According to r2SCAN, ZnZrHf<sub>3</sub>Mg in I4/mmm, no. 139 has a v<sub>L</sub> (polycrystal) of 3.968 km s⁻¹, a polycrystalline shear wave velocity of 2.165 km s⁻¹ and a Debye temperature Θ<sub>D</sub> from the average sound velocity of 259.8 K.

According to HSE06, Sn4Se7S in R3m has a calculated E<sub>gap</sub> of 1.10 eV.

According to HSE06, Mg<sub>3</sub>CdSe<sub>3</sub>Te in R3m, no. 160 has a calculated direct band gap of 2.542 eV.

According to PBEsol, MgHg2WN4 in I-42m has a Voigt–Reuss–Hill shear modulus of 30.12 GPa, an E<sub>Hill</sub> of 83.61 GPa, a C<sub>11</sub> of 159.3 GPa, a C<sub>12</sub> of 103.8 GPa and a C<sub>13</sub> of 106.4 GPa.

According to PBEsol, CaMoN2 in P63/mmc has a C<sub>44</sub> of 168.1 GPa, a Voigt-Reuss-Hill Poisson ratio ν<sub>VRH</sub> of 0.221, a v<sub>L</sub> (polycrystal) of 8.561 km s⁻¹, a polycrystalline shear wave velocity of 5.123 km s⁻¹ and a Debye temperature Θ<sub>D</sub> from the average sound velocity of 758.7 K.

According to DD-r2SCANH, Al<sub>2</sub>GaPAs<sub>2</sub> in I-4m2, no. 119 (+1% strain applied along the [001] axis) has a calculated E<sub>gap</sub> of 2.15 eV.

According to r2SCAN, Cd<sub>2</sub>Ba<sub>4</sub>Sb<sub>3</sub>P in Cm, no. 8 (in the Ba<sub>4</sub>Zn<sub>2</sub>Sb<sub>3</sub>P lattice) has a mean NN distance of 2.986 angstrom and a Cd-site bond length averaged over the 4 nearest neighbours of 2.829 angstrom.

At the PBEsol level, TiAg<sub>2</sub>BeS<sub>4</sub> in I-42m, no. 121 shows a ΔH<sub>f</sub> of -0.71 eV/atom.

According to PBEsol, Sc<sub>3</sub>LaS<sub>4</sub> in Pm-3m, no. 221 has a D(E) averaged from about 0.2 eV below to about 0.2 eV above E<sub>F</sub> of 0.555 states/eV per atom.

At the PET-OMat-S+D3(BJ) (machine-learned potential) level, Ba<sub>2</sub>SCl<sub>2</sub> in P-3m1, no. 164 shows a ΔH<sub>f</sub> of -2.57 eV/atom.

At the SevenNet-0 (machine-learned potential) level, SnPb<sub>2</sub>Se<sub>2</sub>Te in P-3m1, no. 164 (remark: without LO-TO splitting) shows a highest-frequency Γ mode without LO–TO splitting of 139 1/cm.

According to LDA, LaHgBiO in P4/nmm (remark: doubtful: it includes the strain energy of another functional's geometry) has a ΔH<sub>f</sub> of -1.71 eV/atom.

At the HSE06 level, GaTa<sub>6</sub>Sb in Pm-3, no. 200 shows a D(E) averaged from about 0.2 eV below to about 0.2 eV above E<sub>F</sub> of 0.882 states/eV per atom.

At the rSCAN level, Sc2NiAg in P4/mmm shows a ΔH<sub>f</sub> of -0.38 eV/atom.

According to PET-MAD-S 1.6 (machine-learned potential), Zr2AgAl in P4/mmm has a Voigt–Reuss–Hill shear modulus of 42.09 GPa, an E<sub>Hill</sub> of 111.0 GPa, a C<sub>11</sub> of 134.8 GPa, a C<sub>12</sub> of 77.81 GPa, a C<sub>13</sub> of 88.17 GPa and a C<sub>33</sub> of 146.7 GPa.

According to r2SCAN, TiTaO4 in I41md has a magnetic moment per atom of 0.17 Bohr magnetons per atom.

At the PET-OMAD-S (machine-learned potential) level, K4NaLi3S2Se2 in Fmm2 shows a polycrystalline shear wave velocity of 2.477 km s⁻¹ and a Debye temperature Θ<sub>D</sub> from the average sound velocity of 285.6 K.

According to GAM, LuYSbTe in C2/m, no. 12 has a ΔH<sub>f</sub> of -0.60 eV/atom.

According to PBEsol, MgB<sub>2</sub>GeO<sub>6</sub> in R-3, no. 148 (+4.5% isotropic strain within the (11-20) plane) has a minimum optical phonon frequency ω<sub>min</sub> at the Γ point (imaginary modes negative) of 192.6 1/cm, a mean electronic dielectric constant ε<sub>∞</sub> of 3.418 and a directionally averaged long-wavelength refractive index of 1.849.

At the PBEsol level, Cd<sub>3</sub>S<sub>2</sub>Se in Pmn2<sub>1</sub>, no. 31 shows a ΔH<sub>f</sub> of -0.61 eV/atom.

At the HSE06 level, AlLiTe<sub>2</sub> in P3m1, no. 156 shows a highest Γ-point phonon frequency of the simulation cell of 363.9 1/cm.

According to HSE06, Sc<sub>4</sub>CaSrO<sub>8</sub> in F-43m, no. 216 has a calculated direct band gap of 5.775 eV.

According to WC, CuCaN in P4<sub>2</sub>/mmc, no. 131 has a calculated direct band gap of 0.285 eV.

At the HSE12 level, half-Heusler PdScSb (+1% isotropic strain within the (001) plane) shows a calculated direct band gap of 1.522 eV.